Calculated properties

| crystal | symmetry | system | method | remark | result |
|---|---|---|---|---|---|
| hexagonal NbB2 | P6/mmm, No. 191 | Ga-for-B substitution (Ga_B) | r²SCAN | - | Bader charge on Ga -0.34 e; Ga site moment, m(Ga) 0 Bohr magnetons; relaxation volume ΔV_rel 10.8 Å³; closest Ga-B contact 1.98 angstrom; closest Ga-Nb contact 2.56 angstrom |
| α-cristobalite SiO2(101) slab bearing 4.9 single silanols (≡Si-OH) per square nanometer of surface | - | band of the O-H stretch of hydrogen-bonded OH bonded to Si (one mode per cell) at the reacting site before the step O-HfCl3* + H2Se → O-HfCl2(SeH)* + HCl (earlier: HfCl4 binds at O-H and loses Cl as HCl), slab model with a cell area of 1.6 nm² | rev-vdW-DF2 | not checked against measurements | IR intensity per cell from the dynamic dipole normal to the surface 120 km/mol |
| cubic SnBaO3 | Pm-3m, No. 221 | cubic perovskite, [100] uniaxial-stress tensile loading, transverse and shear stresses relaxed | r²SCAN | - | transverse strain ε_[010] under an applied tensile strain of 1% -0.2 %; transverse strain ε_[010] under an applied tensile strain of 2.5% -0.6 %; transverse strain ε_[010] under an applied tensile strain of 5% -1.1 % |
| perovskite BaTiO3 with 1 Sc substituting for Ti and 1 H interstitial per 8 formula units | - | lowest-energy config. found, stress = 0, SG P1, pseudocubic a ≤ b ≤ c | LDA | not checked against measurements; the cell is polar, so this may be a frozen ferroelectric's response; includes local shifts around the defects | ionic polarisation using formal charges 14.1 μC/cm2 |
| reaction Al(CH3)2Cl* → Al(CH3)2* + Cl* on Al-terminated θ-CuAl2(001) precovered with 3.8 (Cp) per nm² | - | periodic surface cell of 1.83 square nanometres | RPBE//rev-vdW-DF2 | the surface itself rearranges; an adsorbed state may be short-lived; the barrier may be far too high, as the path may not begin at the reactant's lowest pose; the layer rearranges into a higher form than its reference, and a lower one may exist; the search may have missed a lower arrangement of the layer; only an estimate, as no saddle converged | transition-state energy relative to the adsorbed reactant 1.08 eV |
| amorphous mixed oxide of indium, gallium and zinc in the atomic proportions 1:1:4 | - | O atom (bonded to 4 Zn; 3.97 Å from the defect) at an O vacancy with one H 3.6 Å away (charge -1; as H on metal; the missing O was bonded to 2 In and 2 Zn; the metals nearest to the vacant site are In at 1.8 Å, In at 2.1 Å, Zn at 2.3 Å, Zn at 2.4 Å and In at 3.5 Å) | HSE06 on r2SCAN geometries | such values missed their lab check; a learned potential made the glass; it may ionize in a larger cell; metals trap two of the electrons, and in HSE06 such forms are almost never as stable as charge +1 | ¹⁷O quadrupolar coupling constant C_Q 2.17 MHz |
| cubic RuSi | Pm-3m, No. 221 | Br bound to the Ru vacancy, Br adjacent to 8 Si and 4 Ru | r²SCAN | not checked against measurements; the small cell strains the interstitial, raising its energy | Eb of interstitial Br to the vacancy (no ZPE, Eb > 0 for attraction) 4.92 eV; vacancy trapping energy of interstitial bromine with zero-point correction (positive when trapping is favorable) 4.94 eV |
| 3C-SiC | F-43m | interstitial Mn, charge +1, no free-carrier scattering | HSE06 (partly with r2SCAN force constants) + T-matrix and Boltzmann transport | the same calculation in r2SCAN missed its lab check on dopants that give free carriers; the defect's scattering is probably a little low; may not be converged in the phonon mesh | lattice thermal conductivity at room temperature for a defect concentration of 1 × 10¹⁷ cm⁻³ 540 W/m·K; lattice thermal conductivity at room temperature for a defect concentration of 1 × 10¹⁸ cm⁻³ 532 W/m·K; kL (300 K, defect conc. 1e19 cm⁻³) 469 W/m·K; phononic thermal conductivity at room temperature with 1 × 10²⁰ defects per cubic centimeter 272 W/m·K; κ_lat(300 K) at a defect concentration of 1×10²¹ cm⁻³ 105 W/m·K |
| distorted, bare (100) slab of cubic TaN | - | C atom (in C12H30N4W; bonded to 3 H and C; one of 6 alike) of reacted W(NtBu)2(NMe2)2 (split into C10H24N3W (on N and Ta) and C2H6N (on Ta)), adsorbate coverage of 0.65 per nm² | PBEsol ΔSCF on r2SCAN+rVV10 geometries | its lab check passed, but had no case like this; the thin slab distorts; the surface is metastable, as it has a lower form; the slab is probably too thin, so it may be 0.4 eV off; other products may be lower; the hole is probably overscreened in this small cell | EB(C 1s) (EF = 0, calibrated to one experimental line) 285.33 eV |
| amorphous Ga2O3 (a-Ga2O3) | - | Ga atom (bonded to 4 O; 3.45 Å from the defect) at an O vacancy with one H 2.5 Å away (charge -1; as H on metal; the missing O was bonded to 3 Ga; the metals nearest to the vacant site are Ga at 1.1 Å, Ga at 1.6 Å, Ga at 2.5 Å, Ga at 3.1 Å and Ga at 3.4 Å) | HSE06 on r2SCAN geometries | such values missed their lab check; a learned potential made the glass; metals trap two of the electrons | ⁷¹Ga quadrupole coupling constant (C_Q) 27.1 MHz |
| bare Si0.5Ge0.5(100), with buckled dimers (p(2×2)) | - | C atom (bonded to H, 2 C and O) of intact adsorbed iPrOH, coverage 0.82 per nm² | r2SCAN ΔSCF on r2SCAN+rVV10 geometries | not checked against measurements; one random arrangement of the alloy; less sure, as electrons probably drifted into a level that the hole pulls down | C 1s ΔBE relative to C bonded to H, O and 2 C in gaseous isopropyl alcohol -0.10 eV; final-state (screening) part of the C 1s shift (relative to C bonded to H, O and 2 C in gaseous iPrOH) -2.09 eV |
| non-crystalline In-Zn oxide of metal composition In:Zn = 1:2 | - | O atom (bonded to 2 In and 2 Zn; 3.62 Å from the defect) at interstitial H (charge +1; as a hydroxyl; nearest metals Zn at 2.3 Å, Zn at 2.4 Å, Zn at 2.5 Å, In at 2.6 Å and Zn at 2.7 Å) | LAK on r2SCAN geometries | such values missed their lab check; a learned potential made the glass; includes a lasting rearrangement of the glass | ¹⁷O quadrupolar coupling constant C_Q -3.06 MHz |
| ZnInGaO4 | R3m | Co on In's site, ordered model, charge +1, 1 unpaired electron, no free-carrier scattering, 1e20 defects/cm³, averaged over directions | HSE06 (partly with r2SCAN force constants) + T-matrix and Boltzmann transport | the same calculation in r2SCAN missed its lab check on dopants that give free carriers; leaves out scattering by the defect's spin or reorientation; the change in the bonds probably reaches beyond the atoms calculated; the real, disordered material conducts heat much less well | phonon thermal conductivity at room temperature with the defect's mass mismatch but unchanged force constants 23.7 W/m·K |
| amorphous Al2O3 on amorphous InGaZn4O7 | - | O atom (bonded to 1 H at 0.96 Å, 1 Zn at 2.00 Å and 1 In at 2.29 Å; bonded to the added H; 6.0 Å into the amorphous InGaZn4O7 from the interface) at Sn on Zn's site with added H (charge +3; 6.2 Å into the amorphous InGaZn4O7 from the interface) in a stack | HSE06 ΔSCF | atoms' shifts narrowly missed their lab check; one small model of the interface; includes a wider rearrangement of the stack | change in the same atom's O 1s binding energy on introducing the defect 3.06 eV |
| Al(C2H5)Cp adsorbed on Al/Ru-terminated RuAl(110) | - | - | rev-vdW-DF2 | an adsorbate's ring lies on the surface, and has nearly left its metal; some starts fell apart, so it may be short-lived | shortest adsorbate-to-substrate Al–Ru bond distance 2.52 angstrom; d_min(Al_ads-Al_surf) 2.61 angstrom; shortest adsorbate-to-substrate C–Ru bond distance 2.23 angstrom; shortest adsorbate-to-substrate C–Al bond distance 2.29 angstrom; longest Al–C bond in the adsorbed species 2.21 angstrom; longest C–C bond in the adsorbed species 1.53 angstrom |
| monoclinic ZrO2 | P2_1/c, No. 14 | Cl–Ta complex (Cl_O–Ta_Zr), charge -1, spin 1/2, on the O site with 3 Zr at a mean 2.09 Å, about C1 symmetry, nucleus: Zr with 7 O at 2.07 to 2.30 Å, 3.39 Å from the atom with the most spin | HSE | hardly checked against measurements for such a metal; this charge is never the stable one; the isotropic part is numerically unsure by about 3 MHz; the isotropic part lacks core polarization | ⁹¹Zr principal hyperfine coupling constant of smallest magnitude -5.72 MHz; intermediate-magnitude principal value of the ⁹¹Zr hyperfine tensor -7.20 MHz; ⁹¹Zr principal hyperfine coupling constant of largest magnitude -7.75 MHz |
| TiO2 in the rutile structure with Lu on 1 of the Ti sites and H on 1 of the interstitial sites in 16 formula units | - | lowest in energy of the configurations sampled, zero-stress P1 structure, undistorted rutile axes a ≤ b, monodomain at 0 K with strain held fixed | r2SCAN+rVV10 with PBEsol's Born charges and ε∞ | this method missed its lab check; the rutile cell can't hold a distortion that may lower it; the cell is polar, so this may be a frozen ferroelectric's response; undoped rutile TiO2 comes out much too soft | smallest eigenvalue of the static dielectric tensor 149; middle eigenvalue of ε_static 189; max. principal static k-value 315 |
| non-crystalline In-Ga oxide of metal composition In:Ga = 1:1 | - | O atom (bonded to 3 In and 1 Ga; 3.07 Å from the defect) at an O vacancy holding one H (charge -1; as H on metal; the missing O was bonded to 2 In and 2 Ga; nearest metals Ga at 1.9 Å, In at 2.1 Å, In at 2.2 Å, Ga at 2.3 Å and Ga at 3.6 Å) | LAK on r2SCAN geometries | such values missed their lab check; a learned potential made the glass; metals trap two of the electrons, and in HSE06 such forms are almost never as stable as charge +1; the sign means little, as η is near 1 | ¹⁷O quadrupolar coupling constant C_Q 1.84 MHz |
| rock-salt MgO | - | C-for-O substitution (C_O), M_tot = 1 μ_B at q = +5, M_tot = 0 μ_B at q = +4 | HSE | it has rearranged away from the named sites; one charge is never the lowest (negative U); an unsure charge correction; such values missed their lab check | photoluminescence linewidth at 0 K for recombination of a conduction-band electron with the defect in charge state +5 0.86 eV |
| ZrHfO4 | Pc, No. 7 | W–Y complex (W_Hf–Y_Hf), ordered phase of the alloy, minimum-energy defect configuration at each q | HSE | its two charges lie on unlike sites or axes; not checked against measurements | acceptor ionization energy (0/-) 3.69 eV; pressure coefficient of the (0/-1) charge transition level with respect to the valence band edge 13 meV/GPa; rate of change with pressure of EC − ET for the (0/-1) level -3 meV/GPa |
| bare Ru(0001) | - | one impact of a neutral 25 eV H atom, incident along the normal, on a line that passes 0.77 Å from Ru at the top and 1.30 Å from Ru 2.0 Å below the top, slab at 0 K, at the moment of the greatest force on the projectile | RPBE on r2SCAN geometries | not checked against measurements; one trajectory, not a mean; leaves out the loss to the electrons, which may be larger | potential energy referenced to the undisturbed surface and a distant projectile 18.79 eV |
| vacancy on the P site near the interface of Al2O3 and In-terminated InP (001) | - | 2.0 Å deep in InP, measured from interface 1 (upper cation-terminated (001) face of InP against Al2O3), 4 In neighbours | TASK | one site in one model; includes a wider rearrangement of the stack; a charge may be bound only by the small cell; the same calculation in HSE06 missed its lab check | (+1/0) charge transition level above the VBM of InP 0.94 eV |
| the reaction TaH3Cp2(g) + 2 SiH4(g) → TaSi2(s) + 2 CpH(g) + 9/2 H2(g) | - | - | ωB97M-V with measured sublimation enthalpies and rev-vdW-DF2's formation energy of the solid | this method missed its lab check | ΔH(298 K) of reaction -0.66 eV |
| reaction SiO* → O* + Si* on Si-terminated Mo3Si(110) precovered with 11.8 O per nm² | - | periodic surface cell of 1.35 square nanometres | rev-vdW-DF2 | this method missed its lab check on clean surfaces' barriers; the surface itself rearranges; the layer rearranges into a higher form than its reference, and a lower one may exist; the layer has a lower arrangement that the search missed; the barrier may be too high, as the path starts above the reactants' lowest state; the saddle has no imaginary mode on a rigid slab | transition-state energy relative to the adsorbed reactant 1.29 eV |